Computed values

r²SCAN+rVV10 gives BaGaAlTe₄ (No. 125) a mean atomic volume of 35.1 Å3/atom.